Relaxed structures from a DFT study of interstitial Na at the threading mixed (a+c) dislocation in AlN (P63mc)

They can include metastable forms and reference structures, such as a clean host or a free molecule. Learned potentials proposed many of the starting structures, and made any amorphous part.

The defect in the dipole's cell (Al336N336Na, net moment 1 μB), relaxed in r2SCAN:
673
Lattice="18.421 -18.8895 1.8583 18.7425 18.8895 -2.6399 0 0 9.9566" pbc="T T T"
N 22.905 11.657 -1.536
Al 27.483 7.24 -1.411
N 19.847 11.696 -1.405
N 16.716 11.752 -1.433
Al 25.939 9.858 -1.267
N 21.595 14.376 -1.258
N 15.449 14.531 -1.266
Al 13.486 9.969 -1.162
N 18.548 14.414 -1.203
Al 26.061 4.585 -1.053
Al 24.432 7.211 -1.082
Al 15.107 7.215 -1.002
Al 22.879 9.873 -0.994
Al 24.471 12.523 -1.01
Al 23.03 4.523 -0.85
Al 18.258 7.218 -0.882
Al 21.366 7.203 -0.91
Al 16.655 9.925 -0.927
Al 19.792 9.893 -0.879
Al 15.149 12.679 -0.89
N 20.418 17.103 -0.94
N 17.344 17.167 -0.895
Al 27.881 2.044 -0.784
Al 16.83 4.522 -0.803
Al 19.953 4.522 -0.775
Al 18.322 12.597 -0.759
Al 21.422 12.57 -0.804
Al 24.833 1.856 -0.693
Al 34.505 0.992 -0.598
Al 31.415 1.224 -0.63
Al 18.671 1.825 -0.589
Al 21.756 1.823 -0.618
Al 29.494 -0.423 -0.541
Al 17.088 15.336 -0.525
Al 20.128 15.287 -0.538
Al 26.604 -0.795 -0.429
N 31.875 4.676 -0.299
Al 18.944 18.02 -0.224
Al 28.282 -3.553 -0.085
Al 9.446 0.457 -0.07
Al 33.413 3.704 -0.074
N 7.098 4.414 -0.013
Al 6.562 0.782 0.064
Al 3.508 0.871 0.083
Al 13.177 -3.68 0.232
N 28.974 4.652 0.321
N 8.835 7.095 0.294
Al 5.436 3.54 0.396
N 10.405 9.911 0.438
Al 30.257 -6.096 0.481
Na 30.453 -2.635 0.497
N 10.379 4.271 0.478
N 27.435 7.255 0.468
N 8.728 -4.666 0.638
Al 8.626 3.437 0.604
N 11.968 7.119 0.646
N 25.899 9.884 0.617
Al 11.768 -6.372 0.709
Al 30.545 3.899 0.727
Al 7.195 6.208 0.697
N 7.179 -7.275 0.796
N 26.05 4.562 0.828
N 24.413 7.213 0.805
N 13.534 9.944 0.757
Al 29.013 6.41 0.884
N 15.129 7.197 0.912
N 22.855 9.89 0.898
N 24.421 12.563 0.877
Al 10.257 -9.02 0.977
Al 10.28 -3.871 1.003
N 32.687 -1.551 1.022
N 13.677 4.415 0.959
N 23.039 4.512 1.042
Al 10.365 6.128 1.036
N 18.27 7.211 1.021
N 21.365 7.203 0.985
Al 27.472 9.01 1.041
N 16.672 9.927 0.981
N 19.786 9.905 1.02
N 15.191 12.704 1.029
N 27.946 1.958 1.104
N 16.852 4.5 1.105
N 19.97 4.509 1.125
N 18.311 12.624 1.145
N 21.388 12.599 1.093
Al 8.75 -6.414 1.207
N 5.841 -4.576 1.177
N 24.859 1.836 1.207
Al 11.939 8.978 1.182
N 29.584 -0.53 1.348
N 34.522 1.058 1.308
N 31.448 1.395 1.264
N 12.501 1.616 1.325
N 15.602 1.768 1.307
N 18.693 1.806 1.313
N 21.779 1.807 1.283
Al 25.98 6.349 1.305
Al 27.617 3.748 1.382
Al 13.556 6.263 1.414
Al 24.412 8.985 1.374
Al 13.55 11.764 1.357
N 20.075 15.328 1.36
N 17.03 15.37 1.381
Al 32.673 -3.327 1.536
N 7.805 -1.968 1.504
N 20.501 -0.902 1.513
N 23.573 -0.891 1.486
N 26.617 -0.793 1.461
Al 12.158 3.445 1.536
Al 22.926 6.308 1.542
Al 15.08 9.022 1.466
N 4.745 -1.834 1.622
N 11.319 -1.331 1.63
N 14.346 -0.991 1.629
N 17.425 -0.914 1.557
Al 24.607 3.639 1.631
Al 16.713 6.318 1.597
Al 19.838 6.313 1.634
Al 18.227 9.012 1.594
Al 21.338 8.988 1.562
Al 16.715 11.719 1.627
Al 22.923 11.65 1.554
N 22.326 -14.389 1.719
N 19.209 -14.339 1.742
Al 7.4 -3.749 1.737
N 19.218 -3.611 1.738
N 22.295 -3.613 1.704
N 25.381 -3.582 1.744
Al 34.325 -0.757 1.691
Al 15.318 3.588 1.712
Al 21.543 3.614 1.743
Al 19.848 11.681 1.675
N 18.899 18.061 1.672
N 28.407 -3.369 1.76
Al 31.349 -0.441 1.833
N 9.418 0.488 1.792
Al 18.446 3.618 1.769
N 33.389 3.793 1.798
Al 21.585 14.354 1.83
N 16.152 -14.274 1.902
N 20.929 -11.689 1.872
N 24.077 -11.74 1.925
N 22.539 -9.025 1.919
N 20.922 -6.318 1.857
N 24.041 -6.324 1.878
N 16.162 -3.631 1.855
Al 23.362 0.923 1.916
Al 26.46 1.017 1.859
Al 29.59 1.419 1.932
Al 15.468 14.437 1.9
Al 18.532 14.387 1.885
Al 18.855 -17.975 1.982
N 17.833 -11.647 1.977
N 19.423 -8.994 1.952
N 25.687 -9.033 2.033
N 17.832 -6.308 1.952
N 27.199 -6.256 2.033
Al 4.423 -3.643 2
N 6.57 0.821 1.953
Al 14.125 0.839 2.005
N 3.526 0.899 1.981
Al 17.19 0.902 1.982
Al 20.272 0.91 1.96
N 16.339 -8.981 2.129
N 13.15 -3.757 2.098
Al 25.162 -1.755 2.15
Al 28.223 -1.601 2.132
Al 33.056 2.018 2.074
Al 20.403 17.077 2.14
Al 20.737 -15.294 2.229
N 14.774 -6.341 2.181
Al 19.001 -1.799 2.194
Al 22.077 -1.797 2.157
Al 11.178 0.526 2.175
Al 17.342 17.132 2.182
Al 17.668 -15.254 2.317
N 14.768 -11.609 2.251
Al 15.938 -1.821 2.275
Al 9.491 -1.48 2.336
Al 6.359 -1.014 2.29
N 5.457 3.574 2.302
Al 22.473 -12.617 2.425
N 13.267 -8.974 2.448
Al 17.725 -4.506 2.442
Al 20.783 -4.508 2.357
Al 23.879 -4.501 2.362
Al 12.898 -1.967 2.393
Al 3.268 -0.92 2.36
Al 19.373 -12.58 2.458
Al 20.977 -9.904 2.505
Al 24.099 -9.931 2.54
Al 19.394 -7.201 2.513
Al 22.492 -7.215 2.471
N 30.437 -6.144 2.451
Al 27.051 -4.394 2.458
N 8.641 3.442 2.495
N 30.409 3.71 2.496
Al 16.318 -12.536 2.65
Al 17.897 -9.88 2.617
Al 25.635 -7.194 2.555
N 11.717 -6.343 2.587
Al 14.713 -4.551 2.649
N 7.22 6.223 2.605
N 11.727 -11.597 2.667
Al 27.242 -9.947 2.732
Al 16.34 -7.203 2.687
Al 8.201 1.599 2.654
Al 5.123 1.746 2.669
Al 2.046 1.806 2.684
Al 28.798 -7.11 2.816
N 10.151 -3.659 2.774
Al 31.956 4.611 2.815
N 28.956 6.367 2.764
Al 14.839 -9.855 2.88
N 10.207 -8.996 2.858
N 27.425 8.983 2.924
Al 13.297 -12.48 3.041
Al 13.296 -7.209 3.009
Al 7.102 4.377 3.05
N 10.42 6.126 2.958
N 8.694 -6.361 3.085
Al 11.708 -4.555 3.104
Al 30.767 -4.367 3.114
N 11.979 8.962 3.099
N 27.523 3.666 3.249
N 25.93 6.312 3.191
Al 11.789 -9.853 3.266
N 13.587 6.246 3.325
N 24.375 8.968 3.263
N 13.582 11.78 3.267
N 32.474 -3.347 3.35
N 12.142 3.453 3.428
Al 29.08 4.625 3.438
N 22.889 6.283 3.436
Al 8.804 7.085 3.353
N 15.103 9.02 3.377
N 22.905 11.657 3.443
Al 10.267 -7.248 3.452
N 24.549 3.594 3.523
N 16.712 6.304 3.503
N 19.817 6.297 3.534
N 18.229 9.013 3.497
N 21.32 8.984 3.457
Al 10.37 9.899 3.492
N 16.73 11.741 3.538
N 7.297 -3.662 3.602
N 34.293 -0.731 3.58
N 15.299 3.566 3.619
N 21.5 3.583 3.642
Al 10.419 4.3 3.561
Al 27.483 7.239 3.567
N 19.848 11.698 3.574
N 31.339 -0.536 3.69
N 18.415 3.592 3.673
Al 11.948 7.13 3.706
Al 25.939 9.857 3.711
N 21.588 14.376 3.723
Al 8.848 -4.625 3.757
N 23.32 0.885 3.818
N 26.431 0.956 3.765
N 29.555 1.318 3.821
Al 13.503 9.942 3.83
N 18.523 14.418 3.787
N 15.418 14.482 3.782
N 18.871 -17.941 3.883
Al 7.227 -7.258 3.894
N 4.353 -3.595 3.89
N 14.099 0.803 3.9
N 17.156 0.868 3.881
N 20.232 0.877 3.861
Al 26.065 4.578 3.926
Al 24.434 7.209 3.896
N 28.258 -1.687 4.047
N 11.158 0.555 4.05
N 33.038 2.052 3.956
Al 13.654 4.458 4.021
Al 15.112 7.206 3.98
Al 22.88 9.873 3.985
Al 24.471 12.523 3.969
N 20.416 17.101 4.041
N 20.752 -15.267 4.131
N 18.963 -1.833 4.092
N 22.046 -1.829 4.058
N 25.148 -1.794 4.053
Al 32.719 -1.601 4.121
Al 23.033 4.521 4.129
Al 18.261 7.215 4.097
Al 21.368 7.202 4.069
Al 16.663 9.916 4.053
Al 19.794 9.894 4.1
Al 15.163 12.63 4.117
N 17.339 17.158 4.084
N 17.672 -15.218 4.211
N 15.898 -1.861 4.171
N 9.435 -1.377 4.237
N 6.301 -0.96 4.192
Al 27.896 2.021 4.207
Al 16.832 4.519 4.177
Al 19.955 4.521 4.203
Al 18.321 12.597 4.223
Al 21.421 12.57 4.177
N 22.482 -12.596 4.327
Al 5.856 -4.598 4.277
N 17.683 -4.535 4.335
N 20.759 -4.531 4.255
N 23.879 -4.524 4.266
N 12.879 -2.023 4.271
N 3.214 -0.873 4.259
Al 24.841 1.85 4.288
N 19.37 -12.56 4.353
N 20.969 -9.897 4.404
N 24.105 -9.929 4.447
N 19.368 -7.211 4.408
N 22.48 -7.223 4.375
N 27.073 -4.453 4.384
Al 34.521 1.005 4.389
Al 31.421 1.235 4.37
Al 12.503 1.683 4.395
Al 15.587 1.798 4.382
Al 18.674 1.823 4.39
Al 21.761 1.821 4.361
Al 20.112 15.287 4.443
N 16.3 -12.51 4.536
N 17.873 -9.873 4.509
N 25.637 -7.215 4.469
N 14.651 -4.588 4.532
Al 29.586 -0.514 4.463
N 8.149 1.662 4.545
Al 17.034 15.335 4.476
Al 17.394 -17.024 4.611
N 27.264 -9.965 4.646
N 16.295 -7.217 4.576
Al 7.753 -2.043 4.605
Al 17.413 -0.89 4.636
Al 20.49 -0.886 4.591
Al 23.571 -0.877 4.565
Al 26.65 -0.811 4.552
N 2.001 1.847 4.582
N 5.081 1.792 4.567
N 28.815 -7.163 4.726
Al 4.719 -1.866 4.701
Al 11.293 -1.209 4.727
Al 14.335 -0.948 4.706
N 31.874 4.684 4.68
Al 19.251 -14.367 4.825
Al 22.349 -14.415 4.793
N 14.798 -9.862 4.766
Al 19.214 -3.594 4.817
Al 22.297 -3.598 4.777
Al 25.418 -3.567 4.802
Al 18.936 18.015 4.753
N 13.248 -12.5 4.919
N 13.238 -7.237 4.893
Al 20.92 -6.305 4.934
N 30.353 -4.341 4.924
Al 16.165 -3.605 4.941
Al 9.447 0.457 4.908
Al 33.414 3.713 4.907
Al 16.216 -14.303 4.996
Al 20.946 -11.698 4.951
Al 24.072 -11.748 4.993
Al 19.436 -8.989 5.033
Al 22.537 -9.018 4.994
Al 17.841 -6.295 5.035
Al 24.032 -6.309 4.952
N 11.621 -4.634 4.971
Al 28.62 -3.489 4.98
Al 6.564 0.781 5.043
N 7.098 4.412 4.964
Al 17.87 -11.657 5.063
N 11.74 -9.877 5.147
Al 25.666 -9.031 5.098
Al 27.176 -6.261 5.099
Al 3.512 0.871 5.062
Al 16.367 -8.977 5.218
Al 13.178 -3.68 5.21
Al 14.822 -11.628 5.344
N 10.207 -7.28 5.331
Al 14.797 -6.32 5.275
N 28.963 4.66 5.298
N 8.831 7.088 5.269
Al 5.436 3.539 5.374
N 27.432 7.258 5.447
N 10.394 9.888 5.404
Al 13.311 -8.984 5.543
Al 30.35 -6.188 5.46
N 10.379 4.269 5.455
N 8.728 -4.667 5.616
Al 8.625 3.436 5.581
N 11.966 7.115 5.624
N 25.897 9.886 5.595
Al 11.768 -6.372 5.687
Al 30.538 3.923 5.705
Al 7.193 6.204 5.674
N 13.522 9.946 5.747
Al 11.784 -11.622 5.766
N 7.179 -7.275 5.774
N 26.048 4.561 5.807
N 24.412 7.213 5.783
N 13.677 4.415 5.938
Al 29.009 6.415 5.864
N 15.127 7.198 5.893
N 22.853 9.891 5.877
N 24.418 12.564 5.856
Al 10.256 -9.02 5.955
Al 10.28 -3.871 5.982
N 32.687 -1.559 6.007
N 23.04 4.51 6.021
Al 10.363 6.125 6.014
N 18.27 7.212 6
N 21.365 7.203 5.964
Al 27.47 9.012 6.02
N 16.67 9.929 5.96
N 19.784 9.907 5.999
N 15.161 12.667 6.018
N 27.943 1.955 6.09
N 16.852 4.501 6.084
N 19.97 4.509 6.103
N 18.297 12.622 6.125
N 21.382 12.599 6.073
Al 8.75 -6.414 6.185
N 5.838 -4.576 6.157
Al 32.379 -3.382 6.229
N 24.865 1.826 6.187
Al 11.932 8.973 6.163
N 29.561 -0.545 6.344
N 34.525 1.042 6.292
N 31.45 1.343 6.264
N 12.501 1.616 6.303
N 15.602 1.768 6.285
N 18.694 1.806 6.291
N 21.781 1.806 6.261
Al 25.978 6.348 6.283
Al 13.496 11.792 6.345
N 20.047 15.325 6.339
N 26.644 -0.836 6.445
Al 27.614 3.746 6.361
Al 13.555 6.263 6.393
Al 15.074 9.029 6.444
Al 24.41 8.986 6.352
N 16.95 15.366 6.365
N 17.351 -16.984 6.507
N 7.804 -1.968 6.483
N 17.427 -0.913 6.535
N 20.504 -0.902 6.49
N 23.58 -0.895 6.463
Al 12.158 3.445 6.514
Al 22.926 6.307 6.52
Al 21.336 8.99 6.54
Al 22.919 11.652 6.532
N 4.744 -1.835 6.601
N 11.319 -1.331 6.609
N 14.346 -0.991 6.607
Al 24.608 3.633 6.608
Al 16.712 6.32 6.576
Al 19.837 6.314 6.613
Al 18.224 9.014 6.572
Al 16.699 11.725 6.615
N 18.878 18.055 6.65
N 22.326 -14.389 6.697
N 19.212 -14.337 6.72
Al 7.398 -3.749 6.716
N 19.221 -3.61 6.714
N 22.304 -3.613 6.677
N 25.41 -3.589 6.701
Al 34.308 -0.781 6.666
Al 15.318 3.588 6.69
Al 18.446 3.618 6.747
Al 21.543 3.613 6.721
Al 19.84 11.685 6.653
N 20.924 -6.317 6.835
N 16.163 -3.631 6.833
Al 31.314 -0.53 6.808
N 9.418 0.487 6.77
Al 26.467 0.994 6.832
N 33.388 3.782 6.776
Al 21.568 14.356 6.806
Al 15.281 14.46 6.76
N 16.155 -14.269 6.882
N 20.929 -11.688 6.85
N 24.075 -11.742 6.902
N 19.423 -8.993 6.93
N 22.539 -9.025 6.897
N 17.833 -6.307 6.929
N 24.044 -6.327 6.858
N 28.573 -3.492 6.887
N 6.57 0.82 6.932
Al 20.272 0.91 6.937
Al 23.362 0.92 6.893
Al 29.59 1.391 6.885
Al 18.482 14.391 6.853
Al 18.862 -17.971 6.961
N 17.833 -11.645 6.955
N 25.681 -9.042 7.007
N 27.193 -6.291 7.006
Al 4.418 -3.643 6.979
Al 14.125 0.839 6.983
N 3.526 0.898 6.96
Al 17.191 0.902 6.96
Al 33.051 1.999 7.043
N 16.339 -8.98 7.106
N 13.15 -3.757 7.076
Al 22.078 -1.797 7.133
Al 25.162 -1.765 7.123
Al 28.257 -1.645 7.122
Al 20.388 17.075 7.115
Al 20.738 -15.293 7.208
N 14.769 -11.606 7.228
N 14.774 -6.341 7.159
Al 19.002 -1.799 7.171
Al 11.177 0.526 7.154
Al 17.314 17.123 7.154
Al 17.671 -15.25 7.297
N 30.389 -6.224 7.342
Al 20.786 -4.507 7.332
Al 23.882 -4.501 7.332
Al 15.939 -1.821 7.253
Al 9.491 -1.48 7.314
Al 6.358 -1.015 7.269
Al 3.265 -0.922 7.339
N 5.456 3.571 7.281
Al 19.374 -12.579 7.436
Al 22.472 -12.618 7.403
N 13.266 -8.973 7.426
Al 17.726 -4.505 7.42
Al 27.003 -4.445 7.415
Al 12.898 -1.967 7.371
Al 20.977 -9.904 7.483
Al 24.095 -9.936 7.519
Al 19.395 -7.2 7.491
Al 22.49 -7.216 7.45
Al 25.625 -7.211 7.54
N 8.641 3.44 7.472
N 30.414 3.719 7.466
Al 16.319 -12.533 7.628
N 11.725 -11.596 7.646
Al 17.897 -9.878 7.596
N 11.716 -6.342 7.566
Al 14.714 -4.551 7.627
Al 8.2 1.598 7.633
Al 5.122 1.744 7.647
N 7.217 6.217 7.583
Al 27.236 -9.959 7.708
Al 16.34 -7.202 7.666
Al 2.044 1.804 7.662
N 28.957 6.37 7.743
N 10.205 -8.995 7.836
Al 28.778 -7.152 7.805
Al 30.182 -4.389 7.846
N 10.15 -3.659 7.752
Al 31.962 4.608 7.792
Al 14.839 -9.853 7.858
N 10.419 6.123 7.937
N 27.425 8.984 7.903
Al 13.297 -12.474 8.02
Al 13.296 -7.208 7.988
Al 7.101 4.374 8.028
N 8.692 -6.36 8.064
Al 11.707 -4.554 8.082
N 32.168 -3.443 8.085
N 11.971 8.958 8.081
Al 11.788 -9.851 8.244
N 27.521 3.68 8.226
N 25.928 6.317 8.169
N 24.374 8.969 8.241
N 13.586 6.247 8.303
Al 8.8 7.078 8.332
N 13.521 11.834 8.262
Al 10.266 -7.247 8.431
N 12.142 3.452 8.407
Al 29.086 4.626 8.416
N 22.888 6.284 8.414
N 15.092 9.035 8.354
N 21.318 8.984 8.436
N 24.547 3.598 8.5
Al 10.42 4.298 8.54
N 16.709 6.309 8.481
N 19.815 6.299 8.513
N 18.223 9.017 8.476
Al 10.356 9.883 8.478
N 7.293 -3.662 8.581
N 34.249 -0.761 8.556
N 15.298 3.567 8.597
N 21.497 3.585 8.62
Al 8.846 -4.624 8.735
N 31.279 -0.576 8.697
N 26.42 0.964 8.735
N 18.413 3.594 8.651
Al 11.948 7.13 8.685
N 20.227 0.879 8.838
N 23.312 0.887 8.795
N 29.545 1.354 8.778
N 18.872 -17.945 8.862
Al 7.225 -7.256 8.873
N 4.343 -3.595 8.869
N 14.098 0.803 8.878
N 17.154 0.869 8.859
N 33.031 2.039 8.924
N 22.029 -1.828 9.034
N 25.112 -1.795 9.027
N 28.206 -1.667 9.017
Al 32.671 -1.674 9.028
N 11.157 0.556 9.029
Al 13.654 4.459 8.999
N 20.751 -15.27 9.11
N 15.895 -1.861 9.149
N 18.955 -1.833 9.07
N 17.672 -15.223 9.191
N 20.735 -4.534 9.23
N 23.809 -4.531 9.234
N 12.877 -2.023 9.249
N 9.433 -1.377 9.215
N 6.297 -0.96 9.171
N 3.205 -0.875 9.238
N 19.368 -12.562 9.332
N 22.48 -12.599 9.306
Al 5.85 -4.597 9.255
N 17.675 -4.536 9.312
N 26.831 -4.514 9.299
N 20.965 -9.901 9.382
N 24.098 -9.939 9.425
N 19.362 -7.213 9.387
N 22.468 -7.231 9.353
Al 12.502 1.684 9.373
Al 15.585 1.799 9.36
N 16.299 -12.514 9.514
N 17.871 -9.875 9.487
N 25.608 -7.241 9.45
N 14.648 -4.588 9.51
Al 23.548 -0.872 9.544
N 8.148 1.662 9.523
N 5.079 1.792 9.546
Al 17.391 -17.03 9.589
N 27.254 -9.983 9.624
N 16.293 -7.218 9.554
N 29.794 -4.531 9.578
Al 7.751 -2.042 9.583
Al 17.409 -0.889 9.614
Al 20.479 -0.884 9.569
N 1.996 1.845 9.561
N 14.798 -9.863 9.744
N 28.768 -7.219 9.718
Al 4.713 -1.865 9.679
Al 11.291 -1.209 9.704
Al 14.333 -0.948 9.684
Al 19.25 -14.369 9.803
Al 22.348 -14.417 9.772
Al 19.201 -3.593 9.796
Al 22.26 -3.597 9.758
Al 25.307 -3.569 9.798
N 13.251 -12.5 9.897
Al 20.944 -11.7 9.929
N 13.237 -7.237 9.871
Al 20.913 -6.306 9.912
Al 24.016 -6.313 9.928
N 11.621 -4.635 9.949
Al 16.16 -3.605 9.92
Al 16.214 -14.309 9.973
Al 24.07 -11.754 9.972
Al 17.869 -11.659 10.042
Al 19.434 -8.991 10.012
Al 22.533 -9.023 9.972
Al 17.838 -6.295 10.014
N 11.741 -9.877 10.125
Al 25.659 -9.043 10.077
Al 27.142 -6.276 10.072
Al 16.367 -8.978 10.196
Al 14.824 -11.629 10.323
N 10.207 -7.28 10.309
Al 14.796 -6.32 10.254
Al 13.311 -8.984 10.521
Al 11.786 -11.622 10.744
N 17.341 -16.993 11.485
